Simulation summary

| Crystal | System | Functional | Remark | Mean length of the Ca–Br bonds [angstrom] | d_avg(Ca–OH₂) [angstrom] | Count of donated hydrogen bonds to outer-sphere water | H-bond count with outer waters (solute as acceptor) |
|---|---|---|---|---|---|---|---|
| [CaBr(H2O)6]+ in aqueous media | capped octahedral, singlet | B3LYP-D4/C-PCM with 12 explicit outer waters | a species may have a lower form | 3.283 | 2.434 | 9 | 7 |